We ran r2SCAN on orthorhombic AlSc<sub>3</sub>O<sub>6</sub> [Cmc2<sub>1</sub>, no. 36] and found that its largest Pockels coefficient is 1.89 pm/V, its largest n3r is 16.3 pm/V and its largest n3r over the permittivity along the field is 1.02 pm/V.
We ran r2SCAN on orthorhombic Zr<sub>2</sub>Sc [Cmcm, no. 63] and found that its mean on site force constant (Sc) is 84 N/m and its mean on site force constant (Zr) is 102 N/m.